Within HSE, the (100) surface of HgGeSe (Pmn2₁, No. 31) (7.8 Å thick film) (remark: doubtful: it includes the strain energy of another functional's geometry) is found to have a surface energy of 0.19 J/m2.
The (010) surface of In₃AgAu₂YCa₂ (Amm2, No. 38) (6.8 Å thick film) was studied in MACE-MPA-0 (machine-learned potential), where its surface energy equals 0.78 J/m2.
The (0001) surface of Mo₅Ta₂ (R-3m, No. 166) (12.8 Å thick film) was studied in EAM (force field), where its surface energy equals 2.57 J/m2.
The (100) surface of Cu2HfS3 (P21/m) (6.0 Å film) was studied in HSE12s+SOC (remark: doubtful: it includes the strain energy of another functional's geometry), where its surface energy equals 0.26 J/m2.
Within vdW-DF-cx, the (100) surface of Ni₂YSiP (I4mm, No. 107) (7.7 Å thick film) is found to have a surface energy of 2.19 J/m2.
Within GGA-PBEsol, the (001) surface of potassium hexafluoroantimonate (Fm-3m, No. 225) (4.5 Å thick film) is found to have a surface energy of 0.08 J/m2.
The (110) surface of barium chromate (I4₁/amd, No. 141) (11.1 Å thick film) was studied in AM05, where its surface energy equals 0.36 J/m2.
Within PBEsol+SOC, the (0001) surface of Sm2O3 (P-3m1) (5.8 Å film) is found to have a surface energy of 0.82 J/m2.
The (11-20) surface of In₅N₃As₂ (R-3m, No. 166) (6.9 Å thick film) was studied in GGA-PBEsol, where its surface energy equals 0.64 J/m2.
The (010) surface of HfSiC2 (Pmc21) (18.6 Å film) was studied in GGA-PBEsol, where its surface energy equals 2.11 J/m2.
Within r²SCAN, the (001) surface of V₂TaGe₆ (C222, No. 21) (19.8 Å thick film) is found to have a surface energy of 1.42 J/m2.
The (110) surface of CuSnSb2 (I-42d) (4.3 Å film) was studied in PET-OMAD-S (machine-learned potential), where its surface energy equals 0.41 J/m2.
Within GGA-PBEsol, the (11-20) surface of CdKSbCl₆ (P312, No. 149) (6.8 Å thick film) is found to have a surface energy of 0.12 J/m2.
Within HSE, the (100) surface of Cd₂MgS₃ (Cmc2₁, No. 36) (18.4 Å thick film) is found to have a surface energy of 0.39 J/m2.
Within MS-PBEl, the (10-10) surface of Ag₂PtMg₆ (P-3m1, No. 164) (8.1 Å thick film) (remark: doubtful: it includes the strain energy of another functional's geometry) is found to have a surface energy of 0.89 J/m2.
The (001) surface of InCu₂ (Cmcm, No. 63) (8.5 Å thick film) was studied in BEEF-vdW (remark: doubtful: it includes the strain energy of another functional's geometry), where its surface energy equals 0.73 J/m2.